## pristine a-HfO2 after substitution of S for 10.0 O/nm², cell area 1.20 nm²
rev-vdW-DF2//r2SCAN+rVV10 results
remark: a rebuilt layer, which a real surface needn't reach; one patch of a glass that a learned potential made; the slab may be too thin
shift of the vacuum level from the unmodified surface (against the potential deep in the slab): 1.33 eV

## Si0.5Ge0.5(100) with 0.8 O atoms per nm² adsorbed onto its 2×1 phase of doubly H-occupied dimers (one H on each atom), cell area 1.23 nm²
rev-vdW-DF2//r2SCAN+rVV10 results
remark: a rebuilt layer, which a real surface needn't reach; one random arrangement of the alloy; r2SCAN+rVV10 missed its lab check on level shifts
shift of the vacuum level from the unmodified surface (against the potential deep in the slab): 0.04 eV

## GaN(0001) with a mixed termination of 75% Ga–OH and 25% Ga–H2O, after F replaces 1.0 × 10¹⁴ OH per cm², cell area 1.05 nm²
RPBE//r2SCAN+rVV10 results
remark: the polar slab has an unscreened field; the starting surface has a lower form
shift of the vacuum level from the unmodified surface (against the potential deep in the slab): 0.16 eV

## restructured pre-fluorinated monoclinic ZrO2(-111) carrying F, following adsorption of 4.5 HF molecules per nm², cell area 1.33 nm²
r2SCAN+rVV10 results
remark: a rebuilt layer, which a real surface needn't reach
shift of the vacuum level from the unmodified surface (against the potential deep in the slab): -0.27 eV

## initially clean (100) surface of MgO after 2.8 O per nm² have each been replaced by 2 F, cell area 1.41 nm²
rev-vdW-DF2//r2SCAN+rVV10 results
remark: a rebuilt layer, which a real surface needn't reach
shift of the vacuum level from the unmodified surface (against the potential deep in the slab): 0.88 eV

## a rearranged form of amorphous InGaZnO4 with OH, after adsorbing 0.9 HF per nm², 1.16 nm² cell
RPBE//r2SCAN+rVV10 results
remark: one patch of a glass that a learned potential made
shift of the vacuum level from the unmodified surface (against the potential deep in the slab): 0.12 eV

## initially bare wurtzite ZnO(10-10), after replacing 8.9 O per nm² by 2 F each, 1.34 nm² cell
r2SCAN+rVV10 results
shift of the vacuum level from the unmodified surface (against the potential deep in the slab): 1.77 eV

## HBr-adsorbed Si(100) (θ = 3.4 HBr/nm², clean starting surface: p(2×2), buckled dimers), cell area 1.18 nm²
r2SCAN+rVV10 results
remark: this method missed its lab check on level shifts
shift of the vacuum level from the unmodified surface (against the potential deep in the slab): 0.24 eV

## hydroxylated β-Ga2O3(010), with 5.8 terminal OH and 5.8 bridging OH per nm², after adsorbing 1.5 HF per nm², 1.37 nm² cell
HSE06//r2SCAN+rVV10 results
shift of the vacuum level from the unmodified surface (against the potential deep in the slab): 0.29 eV

## initially bare β-Si3N4(10-10), after replacing 2 N by 3 O at 2.3 places per nm², 1.32 nm² cell
r2SCAN+rVV10 results
remark: a rebuilt layer, which a real surface needn't reach
shift of the vacuum level from the unmodified surface (against the potential deep in the slab): -0.26 eV

## Ge(100) slab with F surface coverage of 6.3 atoms per square nanometre, built from the bare p(2×2) surface with buckled dimers, cell area 1.28 nm²
r2SCAN+rVV10 results
remark: this method missed its lab check on level shifts
shift of the vacuum level from the unmodified surface (against the potential deep in the slab): 2.20 eV

## α-MoO3(010) (initially bare) after replacement of 0.8 O/nm² with 2 F per O, cell area 1.29 nm²
HSE06//r2SCAN+rVV10 results
remark: the slab may be too thin
shift of the vacuum level from the unmodified surface (against the potential deep in the slab): -0.05 eV

## AlN(10-10), with one NH2 on each top Al and one H on each top N, after adsorbing 1.1 HCl per nm², cell area 0.93 nm²
HSE06//r2SCAN+rVV10 results
shift of the vacuum level from the unmodified surface (against the potential deep in the slab): 0.45 eV

## HCl/Y2O3(111) (bixbyite phase, coverage 6.2 nm⁻², clean starting surface), cell area 1.94 nm²
r2SCAN+rVV10 results
remark: a rebuilt layer, which a real surface needn't reach
shift of the vacuum level from the unmodified surface (against the potential deep in the slab): 1.00 eV

## clean rutile SnO2(110) surface after O → 2 Cl exchange at 0.8 O sites per nm², cell area 1.29 nm²
rev-vdW-DF2//r2SCAN+rVV10 results
remark: sensitive to the slab's thickness
shift of the vacuum level from the unmodified surface (against the potential deep in the slab): 0.16 eV

## a rearranged form of amorphous Al2O3 with OH, after replacing 3.6 OH per nm² by Br, 1.11 nm² cell
RPBE//r2SCAN+rVV10 results
remark: a rebuilt layer, which a real surface needn't reach; one patch of a glass that a learned potential made
shift of the vacuum level from the unmodified surface (against the potential deep in the slab): 2.44 eV